Simulation summary

According to DFT-r2SCAN, trigonal Ca$_2$SrN$_2$ [P$\bar{3}$m1] has a lowest ω$_{opt}$(Γ) (< 0 if imaginary) of 87.92 1/cm, an isotropic average of the lattice thermal conductivity tensor at 300 K of 3.786 W/m·K, a 300 K lattice thermal conductivity (LTC) transverse to the c axis of 3.923 W/m·K, a c-axis lattice thermal conductivity at 300 K of 3.513 W/m·K and an average κ$_L$ at 300 K (isotopically pure) of 3.799 W/m·K.
According to PET-OMAD-S+D3(BJ) (machine-learned potential), orthorhombic MgCaS$_2$ [Cmcm] (remark: without LO-TO splitting) has a highest optical phonon frequency at Γ of 389 1/cm.